Calculated properties

NaCaAsO<sub>4</sub> in Cmcm, orthorhombic | hybrid DFT (HSE06) | calculated energy gap 5.5 eV